Computed values

| Formula | Case | Theory | Remark | Harmonic vibrational frequency (intensity-weighted average) [cm-1] |
|---|---|---|---|---|
| OH-terminated amorphous SiO2 (4.1 OH nm⁻²) | band of the rock of CH3 bonded to Si (the highest in wavenumber of 3 such; 2 modes per cell) at the reacting site after the step O-H* + SiMe3(OMe) → O-SiMe2(OMe)* + CH4, lateral cell size 1.5 nm² | PBEsol | such values missed their lab check in r2SCAN+rVV10; one small patch, and a learned potential made the glass; the product may have lower forms | 826 |